First-principles data

With r²SCAN, we obtain for the V_Ni–P complex in Ni2Si (Pnma) (most stable of the nonequivalent Ni vacancy sites, P neighboring 8 Ni, one Si displaced from its regular site to a lattice site of Ni) (remark: not checked against measurements; the lowest interstitial has a host atom off its site, which may take a high barrier to reach; in the undisturbed crystal it would dissolve less, bind to vacancies more strongly and perhaps move faster; includes the vacancy's move to another kind of site) a binding energy of interstitial P to the vacancy (positive if they attract, without zero-point energy) of 2.44 eV and a binding energy of interstitial P to the vacancy (positive if they attract, with zero-point energy) of 2.45 eV.